Simulation summary

HgZn2TeO6 in C2/c was studied in r2SCAN, where its E_f equals -1.14 eV atom⁻¹.

YbVO3 in P-1 was studied in r2SCAN+U, where its E_f equals -3.10 eV atom⁻¹.

Y4MgRuCu2 in R-3m was studied in r2SCAN, where its E_f equals -0.21 eV atom⁻¹.

NaLi2IrCl6 in R3 was studied in r2SCAN, where its E_f equals -1.50 eV atom⁻¹.

Within r2SCAN, SrRuZnP in P4/nmm is found to have an E_f of -0.67 eV atom⁻¹.

Within r2SCAN, Mg2NbNi3Sb3 in Cc is found to have an E_f of -0.49 eV atom⁻¹.

Within r2SCAN, Sc2PO in R-3m is found to have an E_f of -2.27 eV atom⁻¹.

Within r2SCAN+rVV10, Cs4PoO4 in P-1 is found to have an E_f of -1.44 eV atom⁻¹.